Computed values

Crystal & Method & Remark & Segregation energy relative to the same defect in bulk NiAl (negative = favourable) [eV] \\
\hline
migration of the complex of substitutional Zn and a vacancy on Ni sites along the Σ3 (112) symmetric tilt grain boundary about [11̄0] in CsCl-structured NiAl & DFT-r2SCAN & not checked against measurements & -0.43 \\